* clean Si(111)-2×2 with adatoms, band of the symmetric Sn-H stretch of SnH3 bonded to Si (one mode per cell) at the reacting site after the step SnH4(g) → SnH3* + H* (at an adatom and the nearest rest atom (bare Si and bare Si)), 1.5 nm² cell: r2SCAN+rVV10 (remark: not checked against measurements; this method's intensities are noisy on Si and Ge, and weak ones by twofold or more; the product may have lower forms) infrared intensity (per cell, field normal to the surface) 46 km/mol